carbon-bridged OSG (SiCOH) with bridging CH₂:O = 1:3 (model Si₃₂C₁₆O₄₈H₃₂), reaction Si-O + H2 → Si-H + H-O of one molecule with one Si-O bond, one site picked for a low-lying TS, d(Si–O) = 1.63 Å, ∠Si–O–Si = 138°, attacked Si bound to 3 O + 1 C, leaving O to 2 Si; r²SCAN+rVV10 (remark: this method missed its lab check on reaction energies; the glass is a bond-switching model); free energy of reaction (each gas at 1 bar, 25 °C): 1.63 eV; free energy of reaction (each gas at 1 bar, 400 °C): 2.09 eV; free energy of reaction (each gas at 1 bar, 900 °C): 2.71 eV
SrTiO₃ perovskite, coherent (111) epilayer on CaRuO₃ substrate, SG P1̄; r²SCAN+rVV10 (remark: not checked against measurements); effective coordination number of Ti: 6; largest displacement of Ti from its ideal site: 0.00 Å; largest displacement of O from its ideal site: 0.19 Å
aqueous equilibrium [VOF(OH)2] + HF + H2O ⇌ [VOF2(OH)(H2O)2]; PBE0-D3(BJ)/SMD//B3LYP-D4 with no outer waters (remark: not checked against measurements, and ωB97M-V/SMD's mean absolute error on binding constants is 8.1 log units); log10 of the equilibrium constant at 25 °C: 0.3
gas-phase reaction HfCp2Cl2 + HOSiH2OSiH2OH → Hf(OSiH2OSiH2OH)Cp2Cl + HCl, second reactant: a molecular model of a pair of neighbouring silanols; surface modeled: silica; ωB97M-V//ωB97X-D3(BJ) (remark: not checked against measurements; the saddle lies below the separated products; a proton relay through the neighboring OH wasn't searched, and can be far lower; a lower saddle may exist); activation enthalpy at 298 K (from separated reactants, singlet path): -16.2 kJ/mol
interstitial O₂ molecule in 2:3:1 amorphous In-Ga-Zn oxide (ratio In:Ga:Zn), charge -2, as a peroxide ion, with O bonded to In at 2.09 Å, In at 2.44 Å, In at 2.47 Å, and O bonded to Ga at 1.87 Å, Ga at 2.15 Å; r2SCAN (remark: a learned potential made the glass); O-O bond length: 1.470 Å; highest harmonic wavenumber of the defect's atoms, with the host held: 883 cm-1; mean Bader charge of that O: -0.70 e
Ru(0001) (clean surface), Cr atom (in C4CrO4; bonded to 4 C, and to 3 Ru of the surface) of reacted Cr(CO)6 (split into C4CrO4 (on Ru) and 2 × CO (on Ru)), at a coverage of 0.99/nm²; RPBE ΔSCF on r²SCAN+rVV10 geometries (remark: its lab check passed, but had no case like this; its calibration, in a metal, may not carry over; other products may be lower; less sure for a transition metal in a compound); core-level Cr 2p3/2 binding energy (from the Fermi level, calibrated to one measured line): 573.74 eV
La_Hf–V_O complex at the 180° (100) domain wall in orthorhombic Pca2_1 Hf₀.₅Zr₀.₅O₂, tetragonal pattern of opposite sign on the two sides, aligned polar layers, cation types alternating layer by layer along c, two-site defect carrying charge +1 at (0, 0, 0) and (0.25, -0.25, -0.25) in the high-symmetry nonpolar cell, 3-coordinate O position, 1 defect per 51 Å² of DW; PBEsol on r²SCAN+rVV10 geometries (remark: not checked against measurements; the defect partly reverses its neighbours; the defect changes its form as the wall passes; uncorrected for its images' field, which can attract the wall); size of its energy difference between the two domains: 0.185 eV
cubic (zinc blende) Ga₀.₇₅Sc₀.₂₅N with compensating V_cation and V_N at 4.17% and 4.17% of their respective sublattices, fully relaxed, single Ga₃₄Sc₁₂N₄₆ SQS; HSE06 on r²SCAN+rVV10 geometries (remark: this method missed its lab check); theoretical band gap (counting any defect levels): 1.87 eV